compound; space group; method; result
Al₂LuPd; #63; r2SCAN; "density ρ 7.67 g/cc; E_compound − E_competing phases -22 meV/atom; E_coh 4.73 eV per atom; Fermi-level density of states 0.38 per eV per atom"
BiSSm; #129; r²SCAN+rVV10; "density ρ 7.69 g/cc; E_compound − E_competing phases 139 meV/atom; Fermi-level density of states 0.38 per eV per atom"
HoMg; Pm-3m; r2SCAN; "density ρ 5.84 g/cc; E_compound − E_competing phases -13 meV/atom; Fermi-level density of states 1.24 per eV per atom"
CClTh; #12; HSE06+D3; density ρ 7.45 g/cc